First-principles data

- F at an interstitial site in a-Ga2O3, at a site where it rests at charge -1 as a fluoride ion, with F bonded to Ga at 1.96 Å, Ga at 2.24 Å, Fermi level at the conduction band minimum, against ½F2: DD-PBE0 (remark: a learned potential made the glass; not checked against measurements; one site in one model) formation energy (charge -1) -4.74 eV
- Cu(111) with adsorbed CH3C(CH)(CH3)NH2: rev-vdW-DF2 (remark: this method missed its lab check) formation energy (against CH4(g), NH3(g) and H2(g)) 3.55 eV
- COOH adsorbed on Mo(110) precovered with 2.7 CH2CHCH2 per nm², 1.12 nm² cell: rev-vdW-DF2 (remark: this method missed its lab check on clean surfaces) formation energy (against H2O(g), CH4(g) and H2(g)) 0.59 eV, change in adsorption energy from the clean surface (positive if weaker) 0.04 eV
- an O vacancy near the interface of Al2O3 on Si(001), 6.7 Å into the amorphous Al2O3 from interface 1, the upper (001) face of Si against Al2O3, at a site bonded to 3 Al, Fermi level at the VBM of Si, against O2 molecules: HISS (remark: one site in one model; includes a wider rearrangement of the stack; not converged with the cell's size; not checked against measurements) formation energy (charge +1) 5.22 eV
- Ir(111) with adsorbed CC(CF3)O: RPBE//rev-vdW-DF2 (remark: the same calculation in rev-vdW-DF2 missed its lab check) formation energy (against CH4(g), H2O(g), HF(g) and H2(g)) 6.89 eV
- CoCl adsorbate on Si-terminated CoSi2(111) bearing 2.7 Co atoms nm⁻², 1.12 nm² cell: RPBE//rev-vdW-DF2 (remark: the same calculation in rev-vdW-DF2 missed its lab check on clean surfaces; the program warned about an electronic state) formation energy (against Co(s), HCl(g) and H2(g)) -0.73 eV, change in adsorption energy from the clean surface (positive if weaker) 0.22 eV
- SiH2Cl adsorbed on Si-terminated ZrSi2(021) (axes c < a < b): optB88-vdW//rev-vdW-DF2 (remark: the same calculation in rev-vdW-DF2 missed its lab check) formation energy (against SiH4(g), HCl(g) and H2(g)) -1.92 eV
- SiH3SiH2SiH2 on Si-terminated C54 TiSi2(111) with 8.8 preadsorbed Br atoms per nm², 1.36 nm² cell: optB88-vdW//rev-vdW-DF2 (remark: the same calculation in rev-vdW-DF2 missed its lab check on clean surfaces; the surface itself rearranges; the layer rearranges into a higher form than its reference, and a lower one may exist; the layer has a lower arrangement that the search missed; the search may have missed a lower arrangement of the layer; may include a further rebuilding of the surface; the layer is metastable) formation energy (against SiH4(g) and H2(g)) 0.04 eV, change in adsorption energy from the clean surface (positive if weaker) 0.64 eV